First-principles data

Within r2SCAN, the (100) facet of Bi₃Ni₂CoO₈ [Pmc2₁] is found to have a surface energy of 0.59 J/m².